Task: estimate the B2GP-PLYP-D3(BJ)//ωB97X-D3(BJ) result for the gas-phase dissociation Pd(NH2)(hfac) → Pd(hfac) + NH2 (hfac: hexafluoroacetylacetonato) (remark: not checked against measurements).
Answer: BDE(0 K) 2.09 eV

Task: estimate the r2SCAN on HSE06 geometries result for the Mg_Al–Zn_Al center in AlN (charge 0, spin 1, about Cs symmetry).
Answer: net unpaired spin on all aluminum atoms combined 0.01 electrons, net unpaired spin on all magnesium atoms combined 0.01 electrons, net unpaired spin on all nitrogen atoms combined 1.88 electrons and net unpaired spin on all zinc atoms combined 0.11 electrons

Task: estimate the RPBE ΔSCF on r2SCAN+rVV10 geometries result for a surface Ta atom (bonded to 3 N, and to O of the adsorbate; level with the adsorbate-free surface's top heavy atom) beside reacted MeOH (split into CH3O (on Ta) and H (on Ta)) on bare θ-TaN(0001), ending in Ta (coverage 1.12 per nm²) (remark: its lab check passed, but had no case like this; the surface is metastable, as it has a lower form; its calibration, in a metal, may not carry over; other products may be lower).
Answer: Ta 4f7/2 binding energy (referenced to the Fermi level, calibrated to one measured line) 22.85 eV

Q: What does LDA on r2SCAN+rVV10 geometries give for a shorted capacitor of polar (Pca21) ZrO2 (001) between Mo(110) electrodes (8 cation planes thick, bcc Mo strained to fit the film, abrupt single-domain model, polarization counted from cubic fluorite, with 1/2 O removed and 1/2 N added for each outermost cation at its top interface, polarized toward the top interface) (remark: not checked against measurements; includes any change in the interface's reconstruction)?
A: The energy change from the stoichiometric interface (relative to O2 and N2 at 0 K, uncorrected) is 1.86 eV per O replaced.

Q: What does r2SCAN give for oxygen vacancy near the interface of silicon (001) with SiO2 (0.1 Å into the Si from interface 1, total charge 0, reaction: Si-Si + HCl → Si-Cl + H-Si) (remark: one path at one site in one model; only H's modes are counted; not checked against measurements)?
A: The forward-barrier shift from zero-point motion with hydrogen is -0.077 eV, the ΔE_ZPE‡ (forward, D) is -0.054 eV, the ΔE_ZPE,rev (H) is -0.110 eV, the zero-point shift of the backward barrier, ²H is -0.078 eV, the zero-point energy contribution to ΔE of reaction, with hydrogen is 0.033 eV and the difference in zero-point energy between products and reactants, with deuterium is 0.023 eV.

Q: What does unimolecular rate theory on CCSD(T)//PBE0-D3(BJ) give for gaseous NiCp(NO) (10 Pa in 100 Pa of N2) (remark: the same calculation in ωB97M-V missed its lab check on main-group rates; the program warned about an electronic state)?
A: The log₁₀ k_uni,tot (s⁻¹), upper bound for one-step decomposition at T = 100 °C is -27.3, the log₁₀ k_uni,tot (s⁻¹), upper bound for one-step decomposition at T = 200 °C is -17.3, the log₁₀ k_uni,tot (s⁻¹), upper bound for one-step decomposition at T = 300 °C is -10.8, the log₁₀ k_uni,tot (s⁻¹), upper bound for one-step decomposition at T = 400 °C is -6.3 and the minimum possible temperature for the overall single-step unimolecular decomposition rate to reach 0.01 s⁻¹ is 535 °C.

Task: estimate the HSE06 result for Tb-substituted m-phase ZrO2 (P21/c) with a Tb cation fraction of 12.5% and a compensating O-vacancy fraction of 3.12% (stress-free, one quasi-random Zr28Tb4O62 cell).
Answer: mean static dielectric constant at fixed strain 19.3, lowest principal low-frequency permittivity at constant strain, electronic plus ionic 16.8, middle eigenvalue of the static dielectric tensor at fixed strain 19.7 and ε_max^S (static, largest principal value) 21.3

Task: estimate the RPBE result for Ni substituting for Al at the Σ3 (112)[1-10] symmetric tilt grain boundary in CsCl-type IrAl (one solute atom per 0.88 nm²) (remark: not checked against measurements).
Answer: min E_seg vs. substitutional solute in bulk IrAl (E_seg < 0: segregation favored) -0.34 eV